DFT results

RPBE predicts that grain boundary self-diffusion along the (10-11)[1-210] symmetric tilt boundary in hcp Ti (remark: the same calculation in r2SCAN missed its lab check; not relaxed in its magnetic state) has an E<sub>m</sub>(V_Ti) along [10-1-2] of 1.11 eV.